Calculated properties

Hf2ZrTiS8 (P2/m) (+4.5% uniaxial strain along [010]) was studied in LDA, where its theoretical minimum direct band gap equals 0.336 eV.

Within PBE, MgZnO2 (P-4m2) (-0.5% biaxial strain in the (001) plane) (remark: without LO-TO splitting) is found to have a highest optical phonon frequency at Γ of 517 cm-1.

EuGaO3 (C2/m) was studied in SevenNet-l3i5 (machine-learned potential), where its polycrystalline shear modulus in the Voigt-Reuss-Hill approximation equals 41.57 GPa and its E_Hill equals 111.5 GPa.

Experimentally, Si0.5Ge0.5 (alloy, amorphous) has an optical gap of 1.43 eV (film, hydrogenated a-Si,Ge:H, about 50 at.% Ge, magnetron sputtered, Tauc plot). orthorhombic ordered Si0.5Ge0.5 (Ama2) (+1.6% strain applied along the [100] axis) was studied in PBEsol, where its theoretical energy gap equals 0.25 eV.